Calculated properties

rev-vdW-DF2 gives the loss of one N atom from adsorbed N<sub>2</sub>O to the Ru(0001) surface, leaving NO* and N*, at a C<sub>2</sub>H<sub>5</sub> precoverage of 4.9 per nm² (1.02 nm² of surface per periodic cell) (remark: not checked against measurements; the layer has a lower arrangement that the search missed; the search may have missed a lower arrangement of the layer) a reaction energy (each species adsorbed separately) of -2.18 eV.